monoclinic Ge1 Ir1 Pt1 Si1 (space group Pm), biaxial ε$_{∥}$ = -1.5%, (010) plane; r2SCAN; atomic volume 15.1 A^3/atom
hexagonal CoGe (cobalt monogermanide) (space group P6$_{3}$/mmc), initialized in the P63/mmc phase; PET-OMat-S (machine-learned potential); atomic volume 13.8 A^3/atom